{"formula": "Rb4Hf4Ge3O16", "sg": "Pba2", "xc": "r²SCANh", "magnetic moment per atom [Bohr magnetons per atom]": 0.0}
{"formula": "Mo2CrB6P12", "sg": "P-62m", "xc": "HSE", "ρ [g cm⁻³]": 4.11, "signed distance to the hull of all other phases (positive above) [meV per atom]": 118}
{"formula": "Sc3TaO7", "sg": "C2/m", "xc": "r²SCAN", "shear modulus μ [GPa]": 64, "Young's modulus [GPa]": 169}
{"formula": "Cd2In6Sn2AsP9", "sg": "C2", "case": "(11-1) facet", "xc": "r²SCAN+rVV10", "remark": "may be polar", "surface energy σ [J/m²]": 0.9}
{"formula": "Ta5Nb4Ni28", "sg": "C2/m", "case": "(203) facet, spin polarisation off", "xc": "r²SCAN", "electron work function [eV]": 4.2}
{"formula": "CsZnInTe3", "sg": "C2/c", "case": "(001) facet", "xc": "r²SCAN+rVV10", "E_vac − E_VBM [eV]": 4.6}
{"formula": "(SF3)(BF4)", "sg": "R3m", "xc": "r²SCAN+rVV10", "ρ [g cm⁻³]": 2.33, "signed distance to the hull of all other phases (positive above) [meV per atom]": 15, "cohesive energy (E_coh) [eV atom⁻¹]": 4.07}
{"formula": "LaMg4Pd", "sg": "Pmma", "xc": "r²SCAN", "magnetic moment per atom [Bohr magnetons per atom]": 0.0}
{"formula": "Ca2LuO2N", "sg": "I4/mmm", "xc": "r²SCAN", "ΔEf [eV atom⁻¹]": -2.8}
{"formula": "LiAgTe", "sg": "F-43m", "case": "(331) facet", "xc": "r²SCAN+rVV10", "surface energy σ [J/m²]": 0.4}
{"formula": "Li2SrGeTe4", "sg": "I-42m", "xc": "HSE06+D3", "magnetic moment per atom [Bohr magnetons per atom]": 0.0}
{"formula": "BiTe2", "sg": "P-3m1", "xc": "optB86b-vdW", "ρ [g cm⁻³]": 7.66, "signed distance to the hull of all other phases (positive above) [meV per atom]": 92, "electronic density of states at the Fermi level N(EF) [per eV per atom]": 0.72}
{"formula": "K3Mo2O7Br", "sg": "P63/mmc", "case": "(11-20) surface", "xc": "r²SCAN+rVV10", "remark": "perhaps lowered by a distortion", "surface energy σ [J/m²]": 0.2}
{"formula": "Cs2HgSnTe4", "sg": "I-42m", "case": "temperature: 300", "xc": "Boltzmann equation in PET-MAD, on a structure that the potential relaxed and DFT didn't", "average lattice thermal conductivity at 300 K from the Boltzmann transport equation with a machine-learned potential [W/(m·K)]": 0.56, "lattice thermal conductivity along the most conductive direction at 300 K from the Boltzmann transport equation with a machine-learned potential [W/(m·K)]": 0.86, "κL along the lowest-κ direction at 300 K (MLIP, BTE) [W/(m·K)]": 0.41, "κph anisotropy ratio (max/min, 300 K, MLFF + BTE)": 2.10, "orientation-averaged phonon thermal conductivity at 300 K excluding phonon-isotope scattering (BTE with MLIP force constants) [W/(m·K)]": 0.56, "average phonon broadening relative to mode frequency at 300 K from the BTE with a machine-learning force field [%]": 4.63}
{"formula": "NaAlBiSb3", "sg": "Pnma", "case": "temperature: 600, bands: hse06, carriers: electrons, doping: 19", "xc": "perturbation theory (r²SCAN)", "high-frequency dielectric constant ε∞ used in the AMSET calculation": 14.9}
{"formula": "HgZn3Se4", "sg": "Pmn21", "xc": "r²SCAN+rVV10", "ΔEf [eV atom⁻¹]": -0.7}
{"formula": "CrTiO3", "sg": "C2", "xc": "r²SCAN+U", "shear modulus μ [GPa]": 97, "Young's modulus [GPa]": 253}
{"formula": "YAgSe2", "sg": "P3m1", "case": "temperature: 900, bands: hse06, carriers: holes, doping: 19", "xc": "r²SCAN's bands fitted to HSE06's (with spin-orbit coupling)", "band-gap energy of the bands employed, from HSE06 with spin-orbit coupling (SOC) [eV]": 2.52}
{"formula": "Ba2La4Mg3HfTa2O18", "sg": "P21/c", "case": "temperature: 600", "xc": "Boltzmann equation in r²SCAN", "average phonon broadening relative to mode frequency at 600 K from the BTE with the r2SCAN functional [%]": 8.32}
{"formula": "CsCl-type ScRu", "xc": "r²SCAN", "shear modulus μ [GPa]": 59, "Young's modulus [GPa]": 156, "lab value": "Young's modulus 155 GPa (B2)"}
{"formula": "GaAlSi2As2", "sg": "P63mc", "xc": "r²SCAN+rVV10", "cell volume per atom [A^3/atom]": 22}
{"formula": "CuFeO(PO4)", "sg": "Pnma", "xc": "r²SCAN+U", "bulk modulus [GPa]": 149}
{"formula": "ScVCrSn", "sg": "F-43m", "xc": "r²SCAN, Reuss's bound at 300 K", "r2SCAN Reuss-averaged bulk modulus at 300 K [GPa]": 90.3}
{"formula": "Zr3TaN4", "sg": "Pm-3m", "xc": "r²SCAN", "bulk modulus [GPa]": 283}